Computed values

The Sc_{Hf}-Nb_{Hf} complex in monoclinic HfO2 in P21/c (charge +1, spin 1/2, about C1 symmetry, nucleus: Sc with 7 O at 2.12 to 2.28 Å, part of the defect, 2.19 Å from the atom with the most spin) was studied in r2SCAN on HSE06 geometries (remark: not checked against measurements), where its quadrupole coupling eQVzz/h of ⁴⁵Sc equals 13.3 MHz.